Simulation summary

Crystal, Symmetry, Theory, Result
Mn2NiCuSb2, "R3m, #160", r2SCAN, n(Mn 3d) per atom summed over filled states 5.5; Mn 3d-band center vs. EF (occupied states) -3.57 eV; n(Ni 3d) per atom summed over filled states 9.0; Ni 3d-band center vs. EF (occupied states) -2.37 eV; n(Cu 3d) per atom summed over filled states 9.7; Cu 3d-band center vs. EF (occupied states) -4.12 eV
YMnB, "P4/nmm, #129", r2SCAN+rVV10, n(Y 4d) per atom summed over filled states 1.9; Y 4d-band center vs. EF (occupied states) -1.87 eV; n(Mn 3d) per atom summed over filled states 5.8; Mn 3d-band center vs. EF (occupied states) -2.21 eV; n(B 2p) per atom summed over filled states 2.7; B 2p-band center vs. EF (occupied states) -2.69 eV
Ca2MgGaN, "P4/mmm, #123", r2SCAN, n(Ga 4s) per atom summed over filled states 1.7; Ga 4s-band center vs. EF (occupied states) -5.79 eV; n(Ga 4p) per atom summed over filled states 3.1; Ga 4p-band center vs. EF (occupied states) -1.02 eV; n(N 2p) per atom summed over filled states 4.9; N 2p-band center vs. EF (occupied states) -2.36 eV
La6N4Te, "Cmcm, #63", r2SCAN, n(La 5d) per atom summed over filled states 1.7; La 5d-band center vs. EF (occupied states) -2.38 eV; n(La 4f) per atom summed over filled states 0.2; La 4f-band center vs. EF (occupied states) -2.42 eV; n(N 2p) per atom summed over filled states 3.9; N 2p-band center vs. EF (occupied states) -2.85 eV